With r2SCAN, we obtain for orthorhombic V3C in Pmmn, orthorhombic a heat of formation of -0.37 eV/atom.
With r2SCAN, we obtain for tetragonal YLi2PO in P4/mmm, tetragonal a hull distance of 30 meV per atom, a cohesive energy of 4.64 eV/atom and a density ρ of 3.40 g/cm³.
With HSE06, we obtain for CaIrCl6 in C2/m a computed direct band gap of 1.52 eV.
Calculations on tetragonal CuRh5 in P4/mmm, tetragonal with r2SCAN yield a volume of 13.4 Å3/atom.
With r2SCAN, we obtain for tetragonal GaZn2Cu9 in P4/mmm, tetragonal a Zn-site V_zz of 0.30 ×10²¹ V/m², a Zn quadrupolar asymmetry parameter η_Q of 0.00, a Zn quadrupolar coupling constant C_Q (absolute value) of 0.875 MHz and a maximum zinc nuclear quadrupole resonance (NQR) frequency of 0.262 MHz.
Calculations on tetragonal Al4Zn3Ca in P4/mmm, tetragonal with r2SCAN yield a modulus of rigidity (G) of 43.2 GPa, an elastic modulus (E) of 108 GPa, a Poisson coefficient of 0.25, a density ρ of 3.88 g/cm³, a K of 71.6 GPa and a universal anisotropy index A^U of 0.30.
With r2SCAN+U, we obtain for rhombohedral FeSb3P6O24 in R3, rhombohedral a bulk modulus divided by modulus of rigidity of 1.45, a longitudinal wave speed c_L of 6.05 km s⁻¹, a shear sound velocity of 3.63 km s⁻¹, an average elastic wave velocity v_m of 4.01 km s⁻¹, a Debye temperature (Θ_D) of 507 K and a κ_min of 1.3 W/m-K.
With r2SCAN, we obtain for monoclinic SnInPt2Sr in P21/m, monoclinic a width of the photon-energy range with hyperbolic dispersion of 0.00 eV and a mean imaginary dielectric constant ε₂ due to interband transitions at wavelengths of 800 to 2500 nm of 42.
Calculations on RbGdCl4 in P2/c with r2SCAN+rVV10 yield a Gd quadrupolar coupling constant C_Q (absolute value) of 284 MHz and a maximum gadolinium nuclear quadrupole resonance (NQR) frequency of 159 MHz.
With r2SCAN+rVV10, we obtain for triclinic CsTe2Se in P-1, triclinic a mean atoms-in-molecules (AIM) charge on Cs of 0.79 e, a mean atoms-in-molecules (AIM) charge on Te of -0.10 e and a mean atoms-in-molecules (AIM) charge on Se of -0.58 e.
With r2SCAN, we obtain for cubic InPd2Gd in Fm-3m, cubic a real part of the dielectric function at 633 nm of -4.9 and an optical dielectric constant (imaginary part, 633 nm) of 4.5.
With r2SCAN, we obtain for orthorhombic ScPdSrSe3 in Cmcm, orthorhombic an interband part of Im ε(ω) at a photon energy of 0.5 eV of 11, an interband part of Im ε(ω) at a photon energy of 0.75 eV of 9.1, an interband part of Im ε(ω) at a photon energy of 1 eV of 6.0, an interband part of Im ε(ω) at a photon energy of 1.25 eV of 1.9, an interband part of Im ε(ω) at a photon energy of 1.5 eV of 2.2 and an interband part of Im ε(ω) at a photon energy of 2 eV of 4.4.